Simulation summary

Y2CI2 in R-3m, 2D sheet, 2-layer stack / rSCAN / ionization potential (IP) 5.36 eV
ZrS3 in P21/m, 2D sheet, 2-layer stack / DFT-LDA / ionization potential (IP) 6.13 eV
CsCdInP2(100) surface in C2/m, film thickness 13.7 Å / rev-vdW-DF2 / ionization potential (IP) 3.72 eV
Zn2SiF8(010) surface in C2/m, film thickness 9.7 Å / HSE / ionization potential (IP) 10.06 eV
MgCN2 in Pnma, (010) surface, 4.9 Å film / GGA-PBEsol / ionization potential (IP) 5.15 eV
CaPb2Br6, neutral Pb antisite on the Br site (next to 3 Pb) in a sheet, cell size N_atoms = 27 / r2SCAN+rVV10 (remark: doubtful) / ionization potential (IP) 5.48 eV
ordered Cd0.4Hg0.6S0.2Te0.8(010) surface in Cm, film thickness 9.0 Å / HSE / ionization potential (IP) 5.68 eV
ordered PbS0.2Se0.4Te0.4(010) surface in Immm, film thickness 9.3 Å / HSE / ionization potential (IP) 4.66 eV
GaAlS3, 2D sheet / HSE12s / ionization potential (IP) 7.53 eV
KHS(11-20) surface in R3m, film thickness 12.3 Å / r2SCAN+rVV10 / ionization potential (IP) 5.04 eV
SnTeS4, 2D sheet / rev-vdW-DF2 / ionization potential (IP) 6.21 eV
NiCuF6(11-20) surface in R-3, film thickness 9.7 Å / r2SCAN+rVV10 (remark: doubtful: the run may have ended in a false, metastable or unconverged electronic or spin state) / ionization potential (IP) 9.08 eV